Within r²SCAN+rVV10, the band of the bend of OH bonded to two Hf (mixed with the Hf-O stretch of OH bonded to two Hf; the lower in wavenumber of 2 such; one mode per cell) at the reacting site after the step Hf-O-H* + HfCl4 → Hf-O-HfCl3* + HCl (earlier: HfCl4 binds at O-H and loses Cl as HCl, then H2O replaces the grafted group's Cl with OH, releasing HCl (three times)) on α-cristobalite SiO₂(101) surface with 4.9 single silanol groups per nm² (1.6 nm² cell) (remark: such values missed their lab check in r2SCAN+rVV10; the product may have lower forms) is found to have a harm. freq. of 472 cm^-1.
Within r²SCAN+rVV10, the band of the antisymmetric Si-Cl stretch of Cl bonded to Si (2 modes per cell) at the reacting site after the step Si-H* + SiCl4 → Si-SiCl3* + HCl on Si(100)-(2×1), with one H on each dimer atom (1.2 nm² cell) (remark: the product may have lower forms) is found to have an intensity-weighted ⟨ν̃_harm⟩ of 567 cm^-1 and a harmonic vibrational frequency upon H-to-D isotopic substitution of 567 cm^-1.
A H interstitial defect in A-La₂O₃ (charge +1, Cs symmetry, local vibrational mode: the 3rd highest of 3, a bend or wag of H across its bond to O) was studied in DFT (r2SCAN) (remark: its lab check passed, but had no case like this; the structure may be metastable in r2SCAN; may lie within the host's longitudinal optical band), where its harm. freq. equals 563 cm^-1.
A H–vacancy defect pair (Hᵢ–v_In) in monoclinic InGaZnO₄ in P2/m (Ga and Zn ordered in rows, charge -2, Cs symmetry, local vibrational mode: the 2nd highest of 3, a bend or wag of H across its bond to O) was studied in DFT (r2SCAN), where its harm. freq. equals 840 cm^-1 and its harmonic vibrational frequency with ¹⁸O substituted for ¹⁶O at an O site 0.98 Å from the defect H atom equals 836 cm^-1.
The band of the O-H stretch of OH bonded to two Hf (the 3rd highest in wavenumber of 3 such; one mode per cell) on a-HfO₂ terminated by OH at an areal density of 6.7 nm⁻² (1.2 nm² cell) was studied in DFT (PBEsol) (remark: such values missed their lab check in r2SCAN+rVV10; one small patch, and a learned potential made the glass), where its harm. freq. equals 3623 cm^-1.
Within RPBE at r²SCAN's lattice, interstitial H in alpha-Al2O3 in R-3c (charge +1, C1 symmetry, local vibrational mode: the 3rd highest of 3, a bend or wag of H across its bond to O) is found to have a harm. freq. of 954 cm^-1.
Within ωB97X-D3(BJ), gaseous MoO(OH)⁻ (triplet, anion of: hydroxooxomolybdenum) is found to have a harm. freq. (mode 1/6, ascending) of 148 cm^-1, a harm. freq. (mode 2/6, ascending) of 290 cm^-1, a harm. freq. (mode 3/6, ascending) of 475 cm^-1, a harm. freq. (mode 4/6, ascending) of 622 cm^-1, a harm. freq. (mode 5/6, ascending) of 974 cm^-1 and a harm. freq. (mode 6/6, ascending) of 3967 cm^-1.
The band of the symmetric C-H stretch of CH3 bonded to C (3 modes per cell) at the reacting site after the step Hf(NEtMe)4 → Hf(NEtMe)3* + NEtMe* on bare β-Si3N4(0001) (1.5 nm² cell) was studied in DFT (PBEsol) (remark: such values missed their lab check in r2SCAN+rVV10; the product may have lower forms), where its intensity-weighted ⟨ν̃_harm⟩ equals 2946 cm^-1.
A C–Mg defect pair (Cᵢ–Mg_Si) in 4H-SiC (4H polytype, charge 0, C1 symmetry, local vibrational mode: the highest of 2, mainly a stretch of C-C) was studied in DFT (r2SCAN) (remark: the structure may be metastable in r2SCAN), where its harm. freq. equals 1959 cm^-1, its harmonic wavenumber ν̃ with the defect's carbon-12 atom replaced by carbon-13 equals 1925 cm^-1 and its harmonic frequency with one ¹²C atom 1.24 Å from the defect's C replaced by ¹³C equals 1917 cm^-1.
Within ωB97X-D3(BJ), gaseous SO3 (name: sulfur trioxide) is found to have a harm. freq. (mode 1/6, ascending) of 518 cm^-1, a harm. freq. (mode 2/6, ascending) of 540 cm^-1, a harm. freq. (mode 3/6, ascending) of 540 cm^-1, a harm. freq. (mode 4/6, ascending) of 1126 cm^-1, a harm. freq. (mode 5/6, ascending) of 1452 cm^-1 and a harm. freq. (mode 6/6, ascending) of 1452 cm^-1.
Within ωB97X-D3(BJ), gaseous SiFClBr⁻ (singlet, anion of: bromochlorofluorosilyl radical) is found to have a harm. freq. (mode 1/6, ascending) of 124 cm^-1, a harm. freq. (mode 2/6, ascending) of 183 cm^-1, a harm. freq. (mode 3/6, ascending) of 247 cm^-1, a harm. freq. (mode 4/6, ascending) of 334 cm^-1, a harm. freq. (mode 5/6, ascending) of 416 cm^-1 and a harm. freq. (mode 6/6, ascending) of 749 cm^-1.
N on O's site next to interstitial Ga in beta-Ga2O3 in C2/m (charge +2, at a 3-fold site of O and a 4-fold site of Ga, C1 but nearly Cs symmetry, local vibrational mode: the only one, mainly a stretch of Ga-N) was studied in RPBE at r²SCAN's lattice (remark: its lab check passed, but had no case like this), where its harm. freq. equals 847 cm^-1.